Calculated properties

crystal & symmetry & case & functional & remark & result \\
\hline
Ti-Ru-Rh compound Ti$_{5}$Ru$_{4}$Rh & P4/mmm & (1 1 0) facet, 8.6 Å film & HSE12 & - & electron work function 4.64 eV \\
rubidium sodium mercury fluoride (RbNaHgF$_{6}$) & P312 & neutral F interstitial, 27-atom cell & hybrid DFT (HSE06) & doubtful: the average over energy may be far from the value at the Fermi level itself, and can even change the other way & electronic density of states near the Fermi level (within about 0.4 eV) 0.287 states/eV per atom \\
ordered Y$_{2}$ZrAs$_{2.5}$P$_{0.5}$ & Cm & - & MACE-MPA-0 (machine-learned potential) & - & bulk elastic modulus 91 GPa \\
ordered Mg$_{0.25}$Hg$_{0.25}$Zn$_{0.5}$Se$_{0.75}$S$_{0.25}$ & Cm & - & SevenNet-l3i5 (machine-learned potential) & - & E$_{form}$ -0.72 eV per atom \\
magnesium aluminum hafnium oxide (MgAl$_{2}$HfO$_{6}$) & R3 & - & DFT (r2SCAN) & - & atomic volume 9.7 Å³/atom \\
Ti5Ga2N3 & R-3m & neutral Ti vacancy (site 3 of 3), 40-atom cell & DFT (r2SCAN) & - & electronic density of states near the Fermi level (within about 0.4 eV) 0.405 states/eV per atom \\
ordered ScAgHf$_{0.5}$Zr$_{0.5}$S$_{4}$ & C2/m & - & DFT (PBEsol) & - & m$_{h}$* (harmonic average over directions) 0.317 m_e; ΔH$_{mix}$ relative to ScAgZrS$_{4}$ (Imma) and ScAgHfS$_{4}$ (Imma) 0.058 meV/atom \\
gallium aluminum arsenide (Ga$_{3}$Al$_{4}$As$_{7}$) & Cm & neutral As vacancy (site 6 of 7), 28-atom cell & r2SCAN+D3(BJ)-ATM & doubtful: the moment doesn't fit the electron count, so bands are partly filled on this k-mesh & net spin magnetisation per cell 0.554 Bohr magnetons; highest spin moment of any atom 0.090 Bohr magnetons \\
manganese platinum nickel nitride (MnPtNi$_{2}$N) & P4/mmm & Cr-for-Mn substitution, 1 in 8 & r2SCAN+rVV10 & - & substitution energy 0.53 eV \\
Ti-Nb-Mo compound TiNb$_{5}$Mo$_{6}$ & Immm & (0 0 1) facet, 20.3 Å film & PET-MAD-S 1.6 (machine-learned potential) & - & surface energy σ 2.58 J m-2 \\
BaInSb & Pnma & Ge substituting for Sb, 1 in 8 & hybrid DFT (HSE06) & doubtful: it includes the strain energy of another functional's geometry & substitution energy 1.02 eV \\
Pd-Ag-Sn compound PdAg$_{4}$Sn & C2/m & (0 1 0) facet, 4.3 Å film & r2SCAN+SOC & - & electron work function 4.27 eV \\